formula; symmetry; theory; calculated energy gap [eV]
KTl2CrBr6; R-3; DFT-HSE06; 2.62
Tutton salt Tl2Zn(SO4)2·6H2O; -; DFT-HSE06; 6.07
C28H24N6; P-1; DFT-HSE06; 3.88
Ag2PbCdCl6; R-3; DFT-HSE06; 4.04
Ca2MgSn; Fm-3m; DFT-r2SCAN; 0.00
Ca3ScTa3N8; R-3m; DFT-HSE06; 0.67
SbPoCl; P3m1; r2SCAN+rVV10; 0.64
Lu(OH)2Cl; P21/m; GW (G₀W₀@r2SCAN); 7.80